When a neutral Ga-on-Al antisite defect (site 1 of 3) in Al3As4Ga (space group R3m, rhombohedral) (under -2% of biaxial strain in the (0001) plane ({111} on the underlying cubic axes), 32-atom cell) is calculated with DFT (PBEsol), the average outward relaxation of the first-neighbor shell around the defect is -0.001 angstrom and the maximum atomic displacement in the host lattice is 0.004 angstrom.
We ran DFT (PBEsol) on a (11-20) film of La2PdCuO6 (about 8 Å thick) and found that its a is 5.437 angstrom, its lattice parameter b is 7.829 angstrom, its mean NN distance is 2.027 angstrom and its thickness between the outermost atoms is 7.650 angstrom.
We ran vdW-DF2 on a neutral Sb monovacancy (8-fold site) in La3Sb5Zr (space group P63/mcm, hexagonal) (36-atom cell) and found that its near-Fermi-level density of states (DOS, window half-width ≈ 0.4 eV) is 0.385 states/eV per atom.
We ran r2SCAN meta-GGA on the (010) surface of Au3Mg8Sn2 (space group Cmmm, orthorhombic) (20.5 Å film) and found that its near-Fermi-level density of states (DOS, window half-width ≈ 0.2 eV) is 0.409 states/eV per atom.
We ran HSE06 hybrid DFT on a neutral Cr monovacancy in AsCr3Cu2S8 (space group R-3m, rhombohedral) (28-atom cell) and found that its total magnetization of the cell is 10.84 μ_B and its highest spin magnetic moment among all atomic sites is 2.816 μ_B.
When a F-on-N substitution in NTi4 (space group Pm-3m, cubic) (12.5% F) is calculated with DFT (PBEsol), the near-Fermi-level density of states (DOS, window half-width ≈ 0.4 eV) is 0.958 states/eV per atom.
We ran DFT-LDA on a neutral Ga-on-In antisite (next to 4 As) in In3GaAs3Sb (space group Amm2) (32-atom cell, from the pure elements) (remark: doubtful: it includes the strain energy of another functional's geometry) and found that its defect formation energy is 0.16 eV.
We ran HSE06 hybrid DFT on Ca2Mg3O6Sr (space group C2/m, monoclinic) and found that its Ca–neighbour distance averaged over the 6 closest atoms is 2.363 angstrom and its Mg–neighbour distance averaged over the 6 closest atoms is 2.240 angstrom.
We ran vdW-DF-cx on the (100) surface of RuTi2 (space group I4/mmm, tetragonal) (4.6 Å film) and found that its near-Fermi-level density of states (DOS, window half-width ≈ 0.2 eV) is 1.515 states/eV per atom.
We ran DFT (PBEsol) on a neutral Co-on-Al antisite defect (next to 6 Al and 4 Co) in Al8Co4Sc (space group I4/mmm, tetragonal) (26-atom cell, from the pure elements) (remark: doubtful: it relaxed to a cell whose proportions differ from the given one's by over 8%) and found that its defect formation energy is 0.47 eV.
When Cd substituting for In (site 1 of 2) in CrAu12In3 (space group P4/mmm) (1 in 6) is calculated with SOGGA (remark: doubtful: it includes the strain energy of another functional's geometry), the ΔE_sub is -0.03 eV.
We ran HSE06 hybrid DFT on a Pd-on-Cu substitution (site 2 of 3) in Al6Co2Cu3Ni (space group Cm, monoclinic) (1 in 9) (remark: doubtful) and found that its total magnetization of the cell is 7.546 μ_B and its highest spin magnetic moment among all atomic sites is 1.533 μ_B.
When a neutral Zn monovacancy (site 1 of 7) in S5SeTeZn7 (space group R3m, rhombohedral) (42-atom cell, from the pure elements) is calculated with r2SCAN meta-GGA, the defect formation energy is 3.59 eV.
When the (101) surface of Be2N2Sr (space group I4/mcm, tetragonal) (8.9 Å film) is calculated with SevenNet-0 (machine-learned potential), the specific surface energy is 0.82 J/m^2.
When a (10-10) film of GaPt2Y (about 11 Å thick (on the ordered crystal's own axes), with Au for the outermost Pt) is calculated with DFT (PBEsol), the computed energy band gap is 0.00 eV.
We ran HISS on the (11-20) surface of InIr2O6 (space group P-31m, trigonal) (5.1 Å film) and found that its magnetization M is 0.33 μB/atom.